Computed values

compound & symmetry & case & theory & remark & result \\
\hline
Cs$_8$Au$_5$H & I$\bar{4}$ & - & r2SCAN & - & average QTAIM atomic volume of Cs 41.8 Å³; average QTAIM atomic volume of Au 50.2 Å³; average QTAIM atomic volume of H 28.1 Å³ \\
Fe$_3$Al$_2$Ge & P6$_3$/mmc & - & r2SCAN & - & modulus of rigidity 75.3 GPa; Young's modulus E 192 GPa; Poisson's ratio ν 0.28; mass density 6.22 g/cm3; K 143 GPa; universal elastic anisotropy (A$_U$) 0.45 \\
C$_8$H$_{14}$CuN$_4$O$_8$ & P2$_1$/c & - & r2SCAN+rVV10 & - & average volume per atom 8.9 Å3/atom \\
Ir2B & P63/mmc & 193Ir Mössbauer spectrum & r2SCAN & - & δ$_{IS}$ (Ir, rel. to Ir metal) -0.36 mm/s \\
Ba$_4$P$_2$Se & I4$_1$/amd & - & r2SCAN+rVV10 & - & pressure coefficient of the band gap dE_g/dP -19.9 meV/GPa; calculated volumetric deformation potential of the energy gap 0.40 eV; calculated logarithmic volume derivative of the minimum direct bandgap 0.40 eV; K 20.1 GPa \\
Zr$_3$PtAl$_3$ & Cmcm & - & r2SCAN & - & C$_{44}$ 86.7 GPa; C$_{55}$ 107 GPa; C$_{66}$ 73.8 GPa \\
ScMgAuHg & F$\bar{4}$3m & - & HSE06 & - & calculated E$_{gap}$ 0.00 eV \\
Ca$_5$Au$_2$Sn & I4/mcm & - & r2SCAN & metallic, and in good metals electrons carry most of the heat & bulk-to-shear modulus ratio 2.04; longitudinal acoustic velocity 3.57 km s⁻¹; sound velocity v$_T$ (shear mode) 1.94 km s⁻¹; average elastic wave velocity v$_m$ 2.17 km s⁻¹; T$_D$ 210 K; minimal lattice thermal conductivity (k$_{min}$) 0.44 W m-1 K-1 \\